Task: estimate the GGA-PBEsol result for vanadium on the tin site in pyrochlore gadolinium stannate (1 in 8).
Answer: length of lattice vector a 10.40 Å, average nearest-neighbor distance at the 6-coordinate dopant site 1.949 Å and lattice volume change on a per-atom basis -1.479 %

Task: estimate the rev-vdW-DF2 result for MnNiS4 (manganese nickel sulfide) (space group C2/m, #12).
Answer: length of lattice vector a 11.45 Å, unit cell dimension b 3.349 Å, c-axis length 5.826 Å, density ρ 4.168 g/cm^3, ⟨dNN⟩ 2.281 Å and β (conventional cell) 120.4 °